Calculated properties

We ran r2SCAN on La2Pd4Ge3Sb (P-4m2) and found that its Bader partial charge averaged over La sites is 1.62 e, its Bader partial charge averaged over Pd sites is -0.74 e, its Bader partial charge averaged over Ge sites is -0.10 e and its Bader partial charge averaged over Sb sites is 0.01 e.
When Sc4AgGaAl2 (R-3m) is calculated with r2SCAN, the Bader partial charge averaged over Sc sites is 1.40 e, the Bader partial charge averaged over Ag sites is -1.43 e, the Bader partial charge averaged over Ga sites is -1.55 e and the Bader partial charge averaged over Al sites is -1.30 e.